Calculated properties

| Compound | Symmetry | System | Functional | Remark | Result |
|---|---|---|---|---|---|
| monoclinic PbOF | C2/c, No. 15 | - | r2SCAN meta-GGA | - | electronic dielectric permittivity εel (r2SCAN meta-GGA) 5.40 |
| BiNiSe | P213 | - | r²SCAN+rVV10 | - | magnetic moment 0.03 μB/atom |
| Rb5GdO4 | I-4m2 | - | r2SCAN meta-GGA | - | E_form -1.74 eV per atom |
| trigonal CdCuI3 | P-3m1, No. 164 | - | optB86b-vdW | - | atomic volume 32.0 Å³ per atom |
| monoclinic ordered W0.25Mo1.75N3 | Cm, No. 8 | - | r2SCAN meta-GGA | - | crystal density 8.51 g cm⁻³; cohesive energy per atom 5.75 eV per atom; Fermi-level density of states 0.05 per eV per atom |
| germanium–silicon with 50% silicon content, grown at 650 °C and doped with gallium to 10^20 atoms/cm³ | - | - | r²SCAN | - | log₁₀ of the free-hole density nh in cm⁻³ 20.00; common logarithm of the solubility per cubic centimeter 20.42; supersaturation in energy terms -0.194 eV |
| maslovite (PtBiTe) | - | (110) slab | r2SCAN meta-GGA | - | specific surface energy 0.59 J/m² |
| monoclinic NiZnSb2F16(001) | P2_1/c, No. 14 | - | r²SCAN+rVV10 | - | semilocal electron affinity χ = E_vac − EC 9.44 eV; VBM depth below vacuum (semi-local functional) 11.15 eV |
| BaPb(BO3)2 | R-3 | - | a calculation of effective masses (r²SCAN on HSE06+D3's structure, without spin-orbit coupling) | - | mh* along the lightest direction 3.23 m_0; maximum eigenvalue of the hole effective-mass tensor 6.61 m_0; energy separation between the highest and second-highest valence bands at the VBM k-point 0.47 eV; closest approach in energy of the next band to the lowest conduction band in the vicinity of the CBM 3.62 eV; minimum splitting between the top two valence bands near the VBM 0.14 eV |
| tetragonal MgBaSi | P4/nmm, No. 129 | - | r²SCAN+rVV10 | - | magnetic moment 0.00 μB/atom |
| orthorhombic SrLiBr2Cl | Pnma, No. 62 | - | r²SCAN+rVV10 | - | magnetic moment 0.00 μB/atom |
| SrSn3S4 | R3m | - | r²SCAN+rVV10 | - | crystal density 4.49 g cm⁻³; cohesive energy per atom 4.06 eV per atom |
| cubic EuLiF3 | Pm-3m, No. 221 | - | r2SCAN meta-GGA | - | area-weighted mean surface energy from the Wulff construction 0.56 J/m²; flatness of the Wulff polyhedron 1; elongation of the Wulff polyhedron 1; equilibrium morphology sphericity 0.92; energy of formation of a 5 nm nanocrystal -3.636 eV per atom |
| SrPd3 | Pm-3m | interstitial H | r2SCAN meta-GGA | - | binding energy of a single interstitial H atom 0.69 eV; volume change on inserting one H atom 4.2 Å³; ΔM_tot of the cell on adding one H atom 0.00 μ_B |
| orthorhombic Cu2Tl2GeS4(100) | Ccce, No. 68 | - | DD-RSH-CAM, with the vacuum from r²SCAN+rVV10 | - | ionization energy (IE) calculated with the DD-RSH-CAM hybrid functional 4.43 eV; DD-RSH-CAM electron affinity 2.61 eV |
| trigonal Ac2TeO6 | P321, No. 150 | - | r2SCAN meta-GGA | - | crystal density 7.97 g cm⁻³; energy above the convex hull of competing phases 23 meV/atom; cohesive energy per atom 5.64 eV per atom |
| CoRhO3 | Pna21 | - | r2SCAN meta-GGA | - | E_form -1.06 eV per atom |
| tetragonal Ce2N2Te(001) | I4/mmm, No. 139 | - | r²SCAN+rVV10 | - | ionization energy 5.94 eV |
| orthorhombic W3B(170) | Cmcm, No. 63 | - | r2SCAN meta-GGA | - | E_vac − EF 4.89 eV |
| cubic Mg3Lu | I-43m, No. 217 | - | r2SCAN meta-GGA | - | crystal density 4.21 g cm⁻³; energy above the convex hull of competing phases 60 meV/atom; cohesive energy per atom 2.34 eV per atom; Fermi-level density of states 0.57 per eV per atom |
| tetragonal TiPbO3 | - | - | HSE06 hybrid DFT | - | theoretical band-gap energy 2.95 eV |
| defect chalcopyrite Al2HgSe4(100) | - | - | r²SCAN+rVV10 | - | VBM depth below vacuum (semi-local functional) 6.87 eV; semilocal electron affinity χ = E_vac − EC 4.91 eV |
| NASICON LiTi2P3O12 | - | - | r2SCAN meta-GGA | - | E_form -2.77 eV per atom |
| LiSrPd | P63/mmc | - | r2SCAN meta-GGA | - | atomic volume 24.1 Å³ per atom |
| hexagonal Sn2Ni6Si | P-62m, No. 189 | - | r2SCAN meta-GGA | - | atomic volume 13.2 Å³ per atom |
| tetragonal Bi2AuU | P4/nmm, No. 129 | - | r2SCAN meta-GGA | - | atomic volume 26.8 Å³ per atom |
| MgI2 | P-3m1 | (01-12) surface | r²SCAN+rVV10 | perhaps lowered by a distortion | specific surface energy 0.17 J/m² |
| trigonal Al3SiCN3 | P3m1, No. 156 | scandium substitutional on silicon | r2SCAN meta-GGA | - | full width at half height of the defect luminescence band at room temperature 0.51 eV; Huang-Rhys factor of the defect 6.9 |
| Ge(111) terminated with 2/3 H and 1/3 SH under +1% strain | - | - | HSE06 hybrid DFT | - | ionization potential 4.90 eV; electron affinity (EA) 4.44 eV |
| CH3–Ge2–H film stretched by 1.5% with a 2D hole density of 8.5×10¹²/cm² | - | - | r2SCAN meta-GGA | - | ΔEg (Stark) 1 meV; voltage on the gate -0.0846 V; t_CET 1.72 nm |
| hexagonal Pd6As2Te(0001) | P-62m, No. 189 | - | RPBE | - | E_ads(H) from RPBE 0.29 eV; E_ads(S) from RPBE -0.18 eV; RPBE adsorption energy of H relative to that of S 0.46 eV |
| monoclinic Mo2N3(112) | C2/m, No. 12 | - | r2SCAN meta-GGA | - | E_vac − EF 4.25 eV |